First-principles data

Calculations on (dimethylamino)trimethylsilane adsorbed on amorphous SiO2 with 4.1 Si-CH3 groups/nm² (1.45 nm² periodic slab model) with HSE06-D3(BJ)//r2SCAN+rVV10 (remark: not checked against measurements; one patch of a glass that a learned potential made; the slab may have a lower form) yield an adsorption energy for molecular (undissociated) adsorption, negative if favorable of -0.72 eV.